DFT results

| formula | space group | case | method | result |
|---|---|---|---|---|
| copper | No. 225 | C-N interstitial pair, 108-site supercell, 4.38 Å apart, sharing no host neighbours, C beside 6 Cu, N beside 6 Cu | r²SCAN | change in the relaxation volume on pairing -0.2 Å³; largest displacement of a host atom 0.14 Å; Bader charge of C -0.93 e; shortest C-Cu distance 1.90 Å; Bader charge of N -1.20 e; shortest N-Cu distance 1.91 Å |
| Al | Fm-3m | Cu-S pair (Cu on Al's site and S off-centre on a vacant Al site), 108-site supercell, 5.08 Å apart, on lattice sites 4.88 Å apart, sharing no host neighbours, S beside 3 Al | r²SCAN | change in the relaxation volume on pairing 1.0 Å³; largest displacement of a host atom 0.13 Å; Bader charge of Cu -0.84 e; shortest Cu-Al distance 2.72 Å; displacement of Cu off the lattice site 0.08 Å; Bader charge of S -1.79 e |